DFT results

Compound; Method; Result
(0 1 -1)/(-4 5 -1) asymmetric tilt grain boundary with a 49.1° misorientation about [111] in fcc Rh; r2SCAN; "area-normalised excess volume 0.30 angstrom; minimum Rh-Rh distance 2.44 angstrom"
asymmetric 45.0° grain boundary (4 -4 1)/(-1 -14 10) (Σ99) in bcc Mo; r2SCAN; "area-normalised excess volume 0.25 angstrom; minimum Mo-Mo distance 2.40 angstrom"